DFT results

Formula & System & Method & Remark & Result \\
\hline
gaseous Mo(CO)2(N2) & name: dicarbonyl(dinitrogen)molybdenum & PBE0-D3(BJ)//ωB97X-D3(BJ) & not checked against measurements & vertical electron affinity 1.15 eV; adiabatic electron affinity 1.21 eV; anion vertical detachment energy 1.23 eV \\
gaseous TeI & name: tellurium monoiodide & B2GP-PLYP-D3(BJ)//ωB97X-D3(BJ) & not checked against measurements; probably a little low, as the bonds to iodine come out too short & vertical electron affinity 2.16 eV; anion vertical detachment energy 2.28 eV \\
gaseous AlF2I & name: difluoroiodoaluminium & ωB97M-V//ωB97X-D3(BJ) & not checked against measurements & vertical electron affinity 0.18 eV; adiabatic electron affinity 1.19 eV; anion vertical detachment energy 2.31 eV \\
gaseous TiI3 & name: titanium triiodide & CCSD(T)//ωB97X-D3(BJ) & not checked against measurements; probably a little low, as the bonds to iodine come out too short & vertical electron affinity 2.00 eV; anion vertical detachment energy 2.68 eV \\
gaseous VOF2 & name: difluorooxovanadium & CCSD(T)//ωB97X-D3(BJ) & not checked against measurements & vertical electron affinity 1.58 eV; adiabatic electron affinity 2.06 eV; anion vertical detachment energy 2.49 eV \\
gaseous NiCl2(SMe2) & name: dichloro(dimethyl sulfide)nickel & ωB97M-V//ωB97X-D3(BJ) & not checked against measurements & vertical electron affinity 2.06 eV; adiabatic electron affinity 2.20 eV; anion vertical detachment energy 2.34 eV \\
gaseous IrO2F2 & name: difluorodioxoiridium & ωB97M-V//ωB97X-D3(BJ) & not checked against measurements; spin-contaminated & vertical electron affinity 2.94 eV \\
gaseous BaI2 & name: barium diiodide & ωB97M-V//ωB97X-D3(BJ) & not checked against measurements; probably a little low, as the bonds to iodine come out too short & vertical electron affinity 0.93 eV; anion vertical detachment energy 1.05 eV \\
gaseous O3 & name: ozone & ωB97M-V//ωB97X-D3(BJ) & not checked against measurements; spin-contaminated & vertical electron affinity 2.16 eV; anion vertical detachment energy 2.54 eV \\
gaseous Ru(CO)4(thf) & name: tetracarbonyl(tetrahydrofuran)ruthenium & B2GP-PLYP-D3(BJ)//ωB97X-D3(BJ) & not checked against measurements; an electronic state is unsure & vertical electron affinity -0.16 eV \\
gaseous SiBrI & name: bromoiodosilylene & CCSD(T)//ωB97X-D3(BJ) & not checked against measurements & vertical electron affinity 1.34 eV; adiabatic electron affinity 1.63 eV; anion vertical detachment energy 1.75 eV \\
gaseous FeO(OH)2 & name: dihydroxooxoiron & ωB97M-V//ωB97X-D3(BJ) & not checked against measurements & vertical electron affinity 2.35 eV \\
gaseous PdF4 & name: palladium tetrafluoride & PBE0-D3(BJ)//ωB97X-D3(BJ) & not checked against measurements & vertical electron affinity 5.43 eV; adiabatic electron affinity 5.91 eV; anion vertical detachment energy 6.05 eV \\
gaseous GaI3 & name: gallium triiodide & r²SCAN-D4//ωB97X-D3(BJ) & not checked against measurements; probably a little low, as the bonds to iodine come out too short & vertical electron affinity 1.04 eV; anion vertical detachment energy 3.04 eV \\
gaseous NbCl & name: niobium monochloride & B2GP-PLYP-D3(BJ)//ωB97X-D3(BJ) & not checked against measurements; spin-contaminated & vertical electron affinity 0.93 eV \\
gaseous Zr(NH2)2 & name: diamidozirconium & B2GP-PLYP-D3(BJ)//ωB97X-D3(BJ) & not checked against measurements; a ground state's spin is unsure; spin-contaminated & vertical electron affinity 0.37 eV; adiabatic electron affinity 0.51 eV \\